formula; symmetry; method; average DOS within approximately ±0.4 eV of the Fermi level [states/eV per atom]
In₅LiLa; P4/mmm; HSE; 0.355